Calculated properties

[r2SCAN+D3(BJ)] Ni₅AsTe₂ (I4/mmm), 2D slab, 1L: density of states within about 0.2 eV of the Fermi energy = 0.676 states/eV per atom
[r2SCAN meta-GGA] ordered Sr₀.₅Ca₀.₅Ga, slab model of the (010) surface, ≈8-Å-thick layer with the outermost Ca substituted by Ba, indices in the ordered crystal's lattice basis: density of states within about 0.2 eV of the Fermi energy = 0.772 states/eV per atom
[DFT-LDA] MgZrAl (P6̄2m), (101̄0) slab, 20.4 Å thin film: density of states within about 0.2 eV of the Fermi energy = 0.740 states/eV per atom
[N12] Mg3Hf3Zr (P63/m), (0001) surface, 9.9 Å film: density of states within about 0.2 eV of the Fermi energy = 1.017 states/eV per atom
[HSE06 hybrid DFT] MgAuCu2 (I4/mmm), (100) surface, 7.7 Å film (remark: doubtful): density of states within about 0.2 eV of the Fermi energy = 0.268 states/eV per atom
[r2SCAN meta-GGA] Sc3Mn2PdGe3 (Amm2), (010) surface, 11.3 Å film (remark: not the ground state): density of states within about 0.2 eV of the Fermi energy = 0.441 states/eV per atom, spin polarisation of the electronic states near the Fermi level = 31.07 %, largest on-site spin moment = 4.094 μ_B
[r2SCAN+rVV10] Pd₂NiTe₂ (Ibam), (010) slab, 11.3 Å thin film: density of states within about 0.2 eV of the Fermi energy = 0.503 states/eV per atom
[r2SCAN meta-GGA] MgCe₂Ni₂ (P4/mbm): density of states within about 0.2 eV of the Fermi energy = 1.637 states/eV per atom
[DFT (PBEsol)] Ta₄VMo (P4/mmm), (110) slab, 9.0 Å thin film (remark: doubtful): density of states within about 0.2 eV of the Fermi energy = 1.065 states/eV per atom
[r2SCAN meta-GGA] MoPd₃ (R3̄m), (112̄0) slab, 6.9 Å thin film: density of states within about 0.2 eV of the Fermi energy = 1.065 states/eV per atom
[vdW-DF-cx] CaScSe₂ (P4/nmm), (100) slab, 9.9 Å thin film (remark: doubtful): density of states within about 0.2 eV of the Fermi energy = 0.599 states/eV per atom
[TASK] Sc₂SbTe (R3̄m), (112̄0) slab, 8.2 Å thin film: density of states within about 0.2 eV of the Fermi energy = 0.577 states/eV per atom
[SG4] PdCu4Zn5, (110) film, about 8 Å thick, with Al for the outermost Zn (remark: doubtful): density of states within about 0.2 eV of the Fermi energy = 0.282 states/eV per atom
[r2SCAN meta-GGA] theta-Al₂Cu, (101) slab, 7.5 Å thin film: density of states within about 0.2 eV of the Fermi energy = 0.309 states/eV per atom
[DFT-LDA] SrAgCu, slab model of the (112̄0) surface, t ≈ 11 Å, outermost Ag atoms replaced with Au (remark: doubtful): density of states within about 0.2 eV of the Fermi energy = 0.408 states/eV per atom
[r2SCAN meta-GGA] YZrZn₂ (Fm3̄m), (110) slab, 7.2 Å thin film: density of states within about 0.2 eV of the Fermi energy = 1.009 states/eV per atom
[r2SCAN+SOC] Y₂PdGa (P4/mmm): density of states within about 0.2 eV of the Fermi energy = 0.540 states/eV per atom, mean magnitude of the group velocity on the Fermi surface = 4.459 10⁵ m/s
[WC] TaPd₃, slab model of the (101̄0) surface, ~14 Å thick ({10-10} of the parent hexagonal lattice): density of states within about 0.2 eV of the Fermi energy = 0.597 states/eV per atom
[DFT (PBEsol)] HfTa₄Nb₅ (P4/mmm), (101) slab, 12.9 Å thin film: density of states within about 0.2 eV of the Fermi energy = 1.204 states/eV per atom
[DFT (PBEsol)] YScSb (P4/nmm), (100) slab, 8.6 Å thin film: density of states within about 0.2 eV of the Fermi energy = 1.216 states/eV per atom
[GAM] Ta₃As (I4̄), (110) slab, 14.5 Å thin film: density of states within about 0.2 eV of the Fermi energy = 0.708 states/eV per atom
[HISS] Pd₈ZnIn₂, slab model of the (110) surface, with a thickness of about 12 Å, orientation given in the ordered crystal's own axes: density of states within about 0.2 eV of the Fermi energy = 0.257 states/eV per atom
[r2SCAN meta-GGA] Sc4Ru2ZnGa (R-3m), (11-20) surface, 4.6 Å film: density of states within about 0.2 eV of the Fermi energy = 0.969 states/eV per atom
[mTASK] Mg3Sc4Cu (P4/mmm): density of states within about 0.2 eV of the Fermi energy = 0.617 states/eV per atom
[DFT-LDA] Ag₅Cu₄ (P31m), (101̄0) slab, 8.3 Å thin film (remark: doubtful): density of states within about 0.2 eV of the Fermi energy = 0.280 states/eV per atom
[DFT (PBEsol)] Nd₂Fe₂O₃Se₂ (I4/mmm) (remark: doubtful): density of states within about 0.2 eV of the Fermi energy = 1.896 states/eV per atom, spin polarisation of the electronic states near the Fermi level = 65.08 %
[r2SCAN+SOC] Sc₃Pt₂Ga₃ (P6̄2m), (101̄0) slab, 12.2 Å thin film: density of states within about 0.2 eV of the Fermi energy = 0.517 states/eV per atom
[HSE06 hybrid DFT] Ni₃Ga₂Al (P3̄m1), (112̄0) slab, 8.1 Å thin film: density of states within about 0.2 eV of the Fermi energy = 0.337 states/eV per atom
[WC] Mg8Ag2In (Imm2), (010) surface, 7.1 Å film: density of states within about 0.2 eV of the Fermi energy = 0.366 states/eV per atom
[DFT (PBEsol)] Ir₃Cu₂ (R3̄m): density of states within about 0.2 eV of the Fermi energy = 0.931 states/eV per atom
[optB88-vdW] LaPdGa₂Si (Imm2), (010) slab, 12.6 Å thin film: density of states within about 0.2 eV of the Fermi energy = 0.422 states/eV per atom
[HSE12] Hf₂As (P6̄2m), (101̄0) slab, 12.5 Å thin film: density of states within about 0.2 eV of the Fermi energy = 0.390 states/eV per atom